Computed values

TiNb2Ni2Ru in I4/mmm by DFT-PBEsol → bulk modulus 214 GPa